α-cristobalite SiO2(101) with 4.9 single silanols per nm², reaction O-Zr(NEtMe)3* + H2 → O-ZrH(NEtMe)2* + HNEtMe (co-reactant's ligand exchange; following O-H* + Zr(NEtMe)4 → O-Zr(NEtMe)3* + HNEtMe; the grafted Zr is bonded to one O and one OH of the surface), 1.63 nm² cell by r2SCAN+rVV10 → highest occupied level of the slab (before the step, relative to vacuum) -4.76 eV, lowest unoccupied level of the slab (before the step, relative to vacuum) -1.18 eV, change in the cell's outward dipole (at the transition state, from the surface before the step) -0.09 e Å